Calculated properties

Co16Ta6Si7 G phase; DFT-r2SCAN; bulk elastic modulus: 244 GPa
CoPu3 (Cmcm); DFT-r2SCAN; maximum spin moment within an atomic sphere: 4.96 μ_B; energy of the lowest competing magnetic order relative to the lowest altermagnetic order: -57 meV per magnetic atom
IrNiTa (Cmcm); DFT-r2SCAN; real part of the relative permittivity at 633 nm: 3.3; imaginary part of the dielectric function at 633 nm: 21
Sm4O4Se3 (Amm2); DFT-r2SCAN; C44: 50.0 GPa; C55: 8.1 GPa; C66: 55.6 GPa
NbAl (Cmmm); DFT-r2SCAN; average volume of niobium atoms by Bader partitioning: 18.2 Å^3; average volume of aluminum atoms by Bader partitioning: 15.2 Å^3
C16H19ClFN (P-1); r²SCAN + SOC; r2SCAN Eg w/ SOC: 4.21 eV
Zn2S2O7 (P-1); DFT-r2SCAN; hydrostatic pressure coefficient of the energy gap: 62.4 meV/GPa; calculated change in band gap per unit volumetric strain: -3.86 eV; calculated dE_g^dir/d ln V: -4.01 eV; K: 61.9 GPa
CoHf3Y3Te2 (P-62m); DFT-r2SCAN; ΔHf: -0.67 eV/atom
In2Au8Mn (C2/m); DFT-r2SCAN; average volume of manganese atoms by Bader partitioning: 11.3 Å^3; average volume of gold atoms by Bader partitioning: 19.6 Å^3; average volume of indium atoms by Bader partitioning: 15.5 Å^3
Cu2PtFe (Pmm2); DFT-r2SCAN; shortest Fe–Cu bond length: 2.53 Å; shortest Cu–Cu bond length: 2.55 Å; shortest Fe–Pt bond length: 2.61 Å
Co2CaCP (Cmcm); DFT-r2SCAN; average volume of calcium atoms by Bader partitioning: 11.2 Å^3; average volume of cobalt atoms by Bader partitioning: 11.3 Å^3; average volume of carbon atoms by Bader partitioning: 12.1 Å^3; average volume of phosphorus atoms by Bader partitioning: 16.5 Å^3
CuGa (C2/m); DFT-r2SCAN; color coordinate L*: 86; a* value: -1; CIELAB yellow-blue coordinate b*: -2; C* value in CIELAB color space: 2
CuIrLa2 (P21/m); DFT-r2SCAN; Fermi-level density of states g(EF) in the presence of SOC: 0.70 per eV per atom; SOC-corrected cohesive energy: 5.03 eV/atom
CuPtFe2 (Pmmn); DFT-r2SCAN; spontaneous magnetization: 1.44 T; spin polarization P at the Fermi energy: -47 %
C12H36Cl2MoP4 (I-42m); r²SCAN+rVV10; electron effective mass in the ab plane: 7.7 m_e; me* along c: 5.5 m_e
CaHg3 (P63/mmc); DFT-r2SCAN; Fermi-level density of states g(EF) in the presence of SOC: 0.41 per eV per atom